{"formula": "clean (0001) surface of ruthenium", "case": "reaction [C6H15O3Si]* + Ru(PhEt)(Et-chd) → [C6H15O3Si]Ru(PhEt)* + Et-chd (Ru(PhEt)(Et-chd) = (1-ethyl-1,4-cyclohexadiene)(ethylbenzene)ruthenium) at a full inhibitor layer of trimethoxy(propyl)silane (bound by Si(nPr)(OMe)3 → SiC6H15O3* + ½ H2; 1.9 per nm²), lateral cell area 1.57 nm², under 10 Pa of gas", "xc": "transition-state theory on r2SCAN+rVV10", "remark": "not checked against measurements; a spectator ligand has slipped on or left its metal; from a constrained structure, not a true saddle; the products lie above the transition state; with estimated vibrations", "log10(net TOF / s⁻¹) at 150 °C, without competing reactions": -20.6, "log10(net TOF / s⁻¹) at 250 °C, without competing reactions": -16.3, "log10(net TOF / s⁻¹) at 350 °C, without competing reactions": -13.6}